{"formula": "oxygen vacancy in amorphous InGaZnO4 (cooling rate 3 K/ps)", "case": "168-atom supercell, sample 1, EF at the CBM, referenced to ½O2", "xc": "HISS", "remark": "a learned potential made the glass; not checked against measurements; the highest saddle's energy is only estimated", "sum of the lowest formation energy and the long-range migration barrier, charge +2 [eV]": 4.89}
{"formula": "H interstitial in amorphous In-Ga-Zn-O (In:Ga:Zn = 3:2:1)", "case": "174-atom supercell, sample 5, EF at the CBM, referenced to ½H2", "xc": "HISS", "remark": "a learned potential made the glass; the activation energy is too high, to judge by measurements", "sum of the lowest formation energy and the long-range migration barrier, charge +1 [eV]": 0.60}
{"formula": "V_O in a-Ga2O3", "case": "180-atom supercell, sample 7, EF at the CBM, referenced to ½O2", "xc": "HISS", "remark": "a learned potential made the glass; not checked against measurements; corrected for the glass's own relaxation", "sum of the lowest formation energy and the long-range migration barrier, charge +2 [eV]": 6.06}
{"formula": "hydrogen interstitial defect in a-In-Zn-O, In/Zn = 1/2", "case": "156-atom supercell, sample 1, EF at the CBM, referenced to ½H2", "xc": "HSE06 (relaxed in HSE06)", "remark": "a learned potential made the glass; the activation energy is too high, to judge by measurements", "sum of the lowest formation energy and the long-range migration barrier, charge +1 [eV]": 0.13}
{"formula": "an O vacancy in amorphous In-Ga oxide (In:Ga = 1:5)", "case": "180-atom sample no. 2, Fermi level at the conduction band minimum, against ½O2", "xc": "DD-PBE0", "remark": "a learned potential made the glass; not checked against measurements", "sum of the lowest formation energy and the long-range migration barrier, charge +2 [eV]": 5.45}
{"formula": "V_O in a-In-Ga-O (In:Ga = 2:1)", "case": "180-atom supercell, sample 2, EF at the CBM, referenced to ½O2", "xc": "HISS", "remark": "a learned potential made the glass; not checked against measurements", "sum of the lowest formation energy and the long-range migration barrier, charge +2 [eV]": 3.83}
{"formula": "hydrogen interstitial defect in a-In-Zn-O, In/Zn = 2/1", "case": "sample-averaged, Fermi level at the conduction band minimum (n-type limit), ½H2 reference", "xc": "DD-PBE0", "remark": "a learned potential made the glass; the activation energy is too high, to judge by measurements", "sum of the lowest formation energy and the long-range migration barrier, charge +1 [eV]": 0.09}
{"formula": "missing oxygen atom in amorphous In-Ga-Zn oxide with In, Ga and Zn in the atomic ratio 1:1:2", "case": "162-atom supercell, sample 3, EF at the CBM, referenced to ½O2", "xc": "DD-PBE0", "remark": "a learned potential made the glass; not checked against measurements", "sum of the lowest formation energy and the long-range migration barrier, charge +2 [eV]": 4.50}
{"formula": "V_O in a-In-Zn-O (In:Zn = 1:3)", "case": "153-atom supercell, sample 3, EF at the CBM, referenced to ½O2", "xc": "DFT (r2SCAN)", "remark": "a learned potential made the glass; not checked against measurements", "sum of the lowest formation energy and the long-range migration barrier, charge +2 [eV]": 3.07}
{"formula": "missing oxygen atom in amorphous In-Ga-Zn oxide with In, Ga and Zn in the atomic ratio 10:1:1", "case": "sample-averaged, Fermi level at the conduction band minimum (n-type limit), ½O2 reference", "xc": "DFT (r2SCAN)", "remark": "a learned potential made the glass; not checked against measurements", "sum of the lowest formation energy and the long-range migration barrier, charge +2 [eV]": 2.30}
{"formula": "H interstitial in amorphous In-Ga-Zn-O (In:Ga:Zn = 2:1:3)", "case": "162-atom supercell, sample 1, EF at the CBM, referenced to ½H2", "xc": "DD-PBE0", "remark": "a learned potential made the glass; the activation energy is too high, to judge by measurements", "sum of the lowest formation energy and the long-range migration barrier, charge +1 [eV]": 0.45}
{"formula": "H interstitial in amorphous In-Ga-Zn-O (In:Ga:Zn = 2:1:1)", "case": "171-atom supercell, sample 7, EF at the CBM, referenced to ½H2", "xc": "hybrid DFT (HSE06)", "remark": "a learned potential made the glass; the activation energy is too high, to judge by measurements", "sum of the lowest formation energy and the long-range migration barrier, charge +1 [eV]": 0.06}